crystal	space group	theory	result	observed
OsSi2	C2/m	r2SCAN	computed E_gap 0.00 eV	OsSi2 (Cmce): band gap 1.4 eV (approximate, from intrinsic conduction, high-temperature resistivity)
MoSi2-type PdTi2	-	PBE	magnetic moment 0.00 μB/atom	-